{"formula": "YAgS2", "case": "(001) film, about 12 Å thick (on the ordered crystal's own axes), with Se for the outermost S", "xc": "HSE06", "calculated direct band gap [eV]": 2.846}
{"formula": "ScNa2O6I", "sg": "R-3, #148", "case": "(11-20) face, 5.5 Å film", "xc": "LDA", "calculated direct band gap [eV]": 1.475}
{"formula": "YInSe3", "sg": "R3c", "case": "(11-20) surface, 14.1 Å film", "xc": "HSE06", "calculated direct band gap [eV]": 1.707}
{"formula": "KCaAs", "sg": "P4/nmm", "case": "(100) surface, 12.7 Å film", "xc": "HSE03", "calculated direct band gap [eV]": 1.415}